Simulation summary

BaAg2GeTe3S (P1) / HSE06 hybrid DFT / calculated least direct gap 0.63 eV / calculated band gap with spin-orbit coupling 0.65 eV / calculated least direct gap with spin-orbit coupling 0.65 eV
Ca2MgBi2 (Ibam) / r²SCAN+rVV10 / formation energy -0.85 eV/atom
Rb2MgBe2Se4 (C2/m) / r2SCAN meta-GGA / mean Bader basin volume (Rb) 27.4 Å³ / mean Bader basin volume (Mg) 6.2 Å³ / mean Bader basin volume (Be) 2.5 Å³ / mean Bader basin volume (Se) 37.8 Å³
AuLa2Pt (Pmc2_1) / r2SCAN meta-GGA / width of hyperbolic range 0.00 eV / mean interband ε2 from 800 to 2500 nm 37
Am6O12V (R-3) / r2SCAN meta-GGA / volume 14.1 Å³/atom
CaRh2B2 (I4/mmm) / r2SCAN meta-GGA / formation energy -0.63 eV/atom
La3CuAg (Cmcm) / r2SCAN meta-GGA / field gradient Vzz (Cu) -0.90 ×10²¹ V/m² / field gradient's asymmetry (Cu) 0.05 / quadrupole coupling size (Cu) 4.80 MHz / highest NQR line (Cu) 2.40 MHz / field gradient Vzz (Ag) -1.20 ×10²¹ V/m² / field gradient's asymmetry (Ag) 0.03
HfMn2Se4 (P4_122) / r2SCAN meta-GGA / energy above hull 42 meV/atom / cohesive energy 4.44 eV/atom / density 5.97 g/cm³ / formation energy with spin-orbit coupling -1.159 eV/atom
SrSc2In3 (P4/mmm) / r2SCAN meta-GGA / reflectance (450 nm) 48 % / reflectance (550 nm) 56 % / reflectance (633 nm) 56 % / reflectance (650 nm) 56 %
KZnNpO5 (C2/c) / r²SCAN with spin–orbit coupling / r2SCAN gap with the coupling 0.80 eV
La5RhTe4 (I4/mmm) / r²SCAN+rVV10 / electrons per atom (filled shells, Te 5s) 1.6 / band centre from the Fermi level (filled shells, Te 5s) -12.04 eV / electrons per atom (filled shells, Te 5p) 4.4 / band centre from the Fermi level (filled shells, Te 5p) -3.78 eV
InPb2S5Y (Cmc2_1) / r²SCAN+rVV10 / nearest neighbours (In–S) 2.40 Å / nearest neighbours (Y–S) 2.69 Å / nearest neighbours (Pb–S) 2.84 Å
CuIn6La (P4/mmm) / r2SCAN meta-GGA / absorption of a small sphere in water (400 to 700 nm) 10 μm²/μm³ / absorption of a small sphere in water (700 to 1350 nm) 4.0 μm²/μm³
Fe6Sc12Zn (Im-3) / r2SCAN meta-GGA / magnetisation 0.27 T / spin polarisation at Fermi level -18 %
Sr2Pt4InAs3 (P-4m2) / r2SCAN meta-GGA / formation energy -0.81 eV/atom
BaNiO5Yb2 (Immm) / HSE06 hybrid DFT / calculated least direct gap 3.62 eV
Mn3Pd4Pt (Cmmm) / r2SCAN meta-GGA / magnetic moment 0.51 μB/atom
Br8HgTlV2 (P1) / r²SCAN+U+rVV10 / electron density of states mass 2.0 m_e / effective density of conduction states at 300 K 6.9e+19 per cm³ / distance to the next conduction band of its spin 0.87 eV / distance to the conduction bottom of the other spin 1.88 eV / hole mass 1.9 m_e / hole density of states mass 2.0 m_e
RuSSe (Pmn2_1) / r2SCAN meta-GGA / formation energy -0.57 eV/atom
CdCu2MnS4 (I-42m) / r2SCAN meta-GGA / nearest neighbours (Cu–S) 2.28 Å / nearest neighbours (Mn–S) 2.30 Å / nearest neighbours (Cd–S) 2.54 Å
FeWCl5 (C2/c) / r²SCAN+U+rVV10 shifted to the HSE06 gap / refractive index at long wavelengths 1.97 / electronic permittivity 3.88 / refractive index at 589 nm 2.03 / birefringence at long wavelengths 0.084 / birefringence at 589 nm 0.101 / Abbe number 22
FeSnF4 (C2/c) / r²SCAN+U / mean spins with what they induce (Fe) 4 μB
Ag2Br2ITl (P2_1/m) / r²SCAN+rVV10 / electrons per atom (filled shells, Tl 6s) 2.0 / band centre from the valence band top (filled shells, Tl 6s) -3.75 eV / electrons per atom (filled shells, Tl 6p) 0.8 / electrons per atom (filled shells, Ag 4d) 9.9 / band centre from the valence band top (filled shells, Ag 4d) -2.90 eV / electrons per atom (filled shells, I 5p) 5.3
double perovskite CrFeLa2O6 (P2_1/c) / r²SCAN+U shifted to the HSE06 gap / refractive index at 589 nm (perpendicular to the ab plane) 2.30 / refractive index at 589 nm (along b) 2.30 / refractive index at 589 nm (along a) 2.32